Q: What does RPBE//rev-vdW-DF2 give for CH<sub>3</sub>CH<sub>2</sub>I* dissociation to CH<sub>3</sub>CHI* + H* on CH<sub>2</sub>CHCH<sub>2</sub>/Rh(111) with 3.0 CH<sub>2</sub>CHCH<sub>2</sub> species/nm² (A = 1.01 nm²) (remark: the barrier may be too high, as the path starts above the reactants' lowest state; the clean surface's value is doubtful)?
A: The E<sub>TS</sub>(covered) − E<sub>TS</sub>(clean), both relative to the gas phase is 1.43 eV.

Q: What does RPBE//rev-vdW-DF2 give for the elementary step Nb(CH<sub>3</sub>)<sub>3</sub>Cl<sub>2</sub>* ⟶ Nb(CH<sub>3</sub>)<sub>2</sub>Cl<sub>2</sub>* + CH<sub>3</sub>* on NbSi<sub>2</sub>(10-12) (Si termination) precovered with 6.5 CH<sub>3</sub>/nm² (A = 1.53 nm²) (remark: the barrier may be far too high, as the path may not begin at the reactant's lowest pose; the saddle has no imaginary mode on a rigid slab; the surface itself rearranges; the layer rearranges into a higher form than its reference, and a lower one may exist; may include a further rebuilding of the surface; it binds differently on the clean surface)?
A: The E<sub>TS</sub>(covered) − E<sub>TS</sub>(clean), both relative to the gas phase is 3.50 eV.

Q: What does RPBE//rev-vdW-DF2 give for adsorbed SiCl<sub>4</sub> → adsorbed SiCl<sub>3</sub> + adsorbed Cl on Co/Si-terminated CoSi(100) bearing 1.3 iPr-amd ligands per nm² (1.56 nm² cell, iPr-amd: N,N'-diisopropylacetamidinate) (remark: DFT didn't follow the whole path; the clean surface's cell may differ in width)?
A: The E<sub>TS</sub>(covered) − E<sub>TS</sub>(clean), both relative to the gas phase is 0.91 eV.

Task: estimate the RPBE//rev-vdW-DF2 result for HCOOH* dissociation to COOH* + H* on CH<sub>2</sub>CHCH<sub>2</sub>/Ir(211) with 1.8 CH<sub>2</sub>CHCH<sub>2</sub> species/nm² (A = 1.09 nm²) (remark: the clean surface's value is doubtful).
Answer: E<sub>TS</sub>(covered) − E<sub>TS</sub>(clean), both relative to the gas phase 0.22 eV

Task: estimate the RPBE//rev-vdW-DF2 result for the reaction Ru(CH2CHCHCH2)(PhEt)* + O* → Ru(CH2CHCCH2)(PhEt)* + OH* on Ru(10-15) precovered with 5.9 O per nm² (1.69 nm² cell, PhEt: ethylbenzene) (remark: the layer rearranges into a higher form than its reference, and a lower one may exist; the search may have missed a lower arrangement of the layer; the clean surface's cell may differ in width).
Answer: E<sub>TS</sub>(covered) − E<sub>TS</sub>(clean), both relative to the gas phase 2.15 eV

Task: estimate the RPBE//rev-vdW-DF2 result for the reaction MoCp2Cl2* → Mo(cyclo[CCHCHCHCH])CpCl2* + H* on Mo(110) precovered with 6.8 Cl per nm² (A = 1.75 nm²) (remark: it binds differently on the clean surface).
Answer: E<sub>TS</sub>(covered) − E<sub>TS</sub>(clean), both relative to the gas phase 2.12 eV

Task: estimate the r2SCAN+rVV10//rev-vdW-DF2 result for the reaction SiH3Cl* → SiH2Cl* + H* on Si-terminated MnP-type RhSi(011) (axes b < a < c) precovered with 4.4 CH2CHCH2 per nm² (A = 1.58 nm²) (remark: the same calculation in rev-vdW-DF2 missed its lab check on clean surfaces' barriers; the layer rearranges into a higher form than its reference, and a lower one may exist; DFT didn't follow the whole path; it binds differently on the clean surface).
Answer: E<sub>TS</sub>(covered) − E<sub>TS</sub>(clean), both relative to the gas phase 0.92 eV

Q: What does RPBE//rev-vdW-DF2 give for the reaction Ni(CH2CHCH2)(Cp)* → Ni(CH2CCH2)(Cp)* + H* on Si-terminated NiSi2(111) precovered with 15.6 Ni per nm² (A = 1.15 nm²) (remark: it binds differently on the clean surface; the clean surface's value is doubtful)?
A: The E<sub>TS</sub>(covered) − E<sub>TS</sub>(clean), both relative to the gas phase is 0.24 eV.

Q: What does r2SCAN+rVV10//rev-vdW-DF2 give for Co(CO)<sub>3</sub>(NO)* dissociation to Co(CO)<sub>3</sub>* and NO* on the Si-terminated CoSi<sub>2</sub>(111) surface at a precoverage of 5.4 Co nm⁻² (A = 1.12 nm²) (remark: the same calculation in rev-vdW-DF2 missed its lab check on clean surfaces' barriers; the clean surface's value is doubtful; it binds differently on the clean surface)?
A: The E<sub>TS</sub>(covered) − E<sub>TS</sub>(clean), both relative to the gas phase is -2.25 eV.

Task: estimate the r2SCAN+rVV10//rev-vdW-DF2 result for the reaction SiH<sub>3</sub>N(CH<sub>3</sub>)<sub>2</sub>* → N(CH<sub>3</sub>)<sub>2</sub>* + SiH<sub>3</sub>* on Si-terminated tetragonal WSi<sub>2</sub>(112) precovered with 6.4 Br per nm² (A = 1.24 nm²) (remark: the same calculation in rev-vdW-DF2 missed its lab check on clean surfaces' barriers; the layer has a lower arrangement that the search missed; the surface itself rearranges; it binds differently on the clean surface).
Answer: E<sub>TS</sub>(covered) − E<sub>TS</sub>(clean), both relative to the gas phase 2.03 eV

Q: What does r2SCAN+rVV10//rev-vdW-DF2 give for bond cleavage in Si<sub>2</sub>H<sub>6</sub>* giving SiH<sub>3</sub>SiH<sub>2</sub>* + H* on Si-terminated C54-TiSi<sub>2</sub>(111) after preadsorption of 5.9 I atoms nm⁻² (A = 1.36 nm²) (remark: the same calculation in rev-vdW-DF2 missed its lab check on clean surfaces' barriers; the layer has a lower arrangement that the search missed; the surface itself rearranges; the layer rearranges into a higher form than its reference, and a lower one may exist; it binds differently on the clean surface)?
A: The E<sub>TS</sub>(covered) − E<sub>TS</sub>(clean), both relative to the gas phase is 0.87 eV.

Q: What does rev-vdW-DF2 give for Si<sub>2</sub>Cl<sub>6</sub>* dissociation to 2 SiCl<sub>3</sub>* on the Si-terminated (112) surface of tetragonal MoSi<sub>2</sub> with 6.5 Cl adatoms per nm² (A = 1.24 nm²) (remark: this method missed its lab check on clean surfaces' barriers; the surface itself rearranges; the layer rearranges into a higher form than its reference, and a lower one may exist; may include a further rebuilding of the surface; a lower path, on which other bonds change too, may exist; the clean surface's value is doubtful)?
A: The E<sub>TS</sub>(covered) − E<sub>TS</sub>(clean), both relative to the gas phase is 3.04 eV.